BEEF-vdW predicts that Pt at the Ir position in IrNi2Rh [I-4m2] (site fraction 1/9) has an electronic DOS in a window of about ±0.4 eV centered on the Fermi energy of 1.536 states/eV per atom.
r2SCAN gives hcp indium an electronic DOS in a window of about ±0.4 eV centered on the Fermi energy of 0.455 states/eV per atom.
r2SCAN predicts that a neutral Ti-on-vanadium antisite defect (site 2 of 2) in MoN4TiV2 [P3m1] (32 atoms per supercell) has an electronic DOS in a window of about ±0.4 eV centered on the Fermi energy of 0.430 states/eV per atom.
HSE06 gives Mg5Zn [Pmmm] an electronic DOS in a window of about ±0.4 eV centered on the Fermi energy of 0.339 states/eV per atom.